hexagonal ErZnTl in P6$_{3}$/mmc
functional: DFT (r2SCAN)
erbium 5d occupation number per atom: 2.3
band center ε_5d − E$_{F}$ of occupied Er states: -2.24 eV
zinc 3d occupation number per atom: 9.9
band center ε_3d − E$_{F}$ of occupied Zn states: -7.59 eV
thallium 6s occupation number per atom: 1.4
band center ε_6s − E$_{F}$ of occupied Tl states: -7.45 eV

cubic BiRhS in P2$_{1}$3
functional: DFT (r2SCAN)
electric field gradient (EFG) V$_{zz}$ at bismuth nuclei: 99.4 ×10²¹ V/m²
η$_{Q}$(Bi): 0.00
modulus of the bismuth nuclear quadrupole coupling e²Qq/h: 1015 MHz
Bi NQR frequency ν$_{NQR}$ (highest line): 169 MHz
electric field gradient (EFG) V$_{zz}$ at rhodium nuclei: -1.48 ×10²¹ V/m²
η$_{Q}$(Rh): 0.00

Sr2MnPt3As4 in P-4m2
functional: DFT (r2SCAN)
mass density: 9.19 g/cm3

CaYMn4Ge4 in P4/mmm
functional: DFT (r2SCAN)
yttrium 4d occupation number per atom: 2.1
band center ε_4d − E$_{F}$ of occupied Y states: -2.82 eV
manganese 3d occupation number per atom: 5.6
band center ε_3d − E$_{F}$ of occupied Mn states: -3.14 eV
germanium 4s occupation number per atom: 1.5
band center ε_4s − E$_{F}$ of occupied Ge states: -9.20 eV

NASICON-type AgSn$_{2}$(PO$_{4}$)$_{3}$
functional: hybrid DFT (HSE06)
computed electronic band gap: 4.41 eV

trigonal BiSbTe$_{2}$ in P3m1
functional: r²SCAN+rVV10
L* (CIELAB colour): 84
a* coordinate in CIELAB color space: -1
b*: -1
CIELAB chroma: 1

orthorhombic Zr$_{5}$Sn$_{2}$Si$_{2}$ in Cmce
functional: DFT (r2SCAN)
mean Bader charge on zirconium atoms: 1.26 e
mean Bader charge on tin atoms: -1.42 e
mean Bader charge on silicon atoms: -1.73 e

InSbSe in Cm
functional: r²SCAN+rVV10 shifted to the HSE06 gap
computed absorption edge offset above E$_{g}$: 0.44 eV
lowest photon energy with direct absorption coefficient α$_{dir}$ ≥ 10 μm⁻¹: 2.56 eV
coefficient of direct absorption for 589 nm light: 4.0 per μm
maximum theoretical PV efficiency for a 0.5-micrometer-thick absorber (direct absorption only): 16.9 %